- Li2CdFeCl6 (P1): r2SCAN+U calculated direct band gap 3.18 eV
- CsMgSe$_3$Y (#63): HSE06 calculated direct band gap 3.39 eV, calculated band gap with SOC 3.19 eV, calculated lowest direct energy gap with spin–orbit effects 3.29 eV
- MgCuO2 (Cmme): HSE06 calculated direct band gap 3.07 eV
- Rb2Mg3S4 (Ibam): HSE06 calculated direct band gap 4.42 eV, calculated band gap with SOC 4.31 eV